DFT results

We ran transition-state theory on rev-vdW-DF2//r²SCAN+rVV10 on the etch step (*O)SiF3 + H2O(g) → *OH + SiF3(OH)(g) (H2O breaking the last Si-O back bond; once the site has reacted with 1 HF) on a-SiO2 with 4.1 F atoms/nm² (scission of the 1.61 Å bond at the Si with starting bonds Si-F 1.56, 1.57, 1.57 Å and Si-O 1.61 Å, in-plane cell area 1.45 nm²) (remark: r2SCAN+rVV10 missed its lab check on barriers; one patch of a glass that a learned potential made; one site of one small amorphous model; the surface is metastable, as it has a lower form) and found that its log10 of the reaction rate per free site in s⁻¹ from the gas phase at 1 Torr and 25 °C is -7.5, its log10 of the reaction rate per free site in s⁻¹ from the gas phase at 1 Torr and 250 °C is -3.4, its log10 of the reaction rate per free site in s⁻¹ from the gas phase at 1 Torr and 600 °C is -1.1, its decadic logarithm of the barrier-crossing rate constant in s⁻¹ from the adsorbed state at 25 °C is -0.8 and its decadic logarithm of the barrier-crossing rate constant in s⁻¹ from the adsorbed state at 250 °C is 4.7.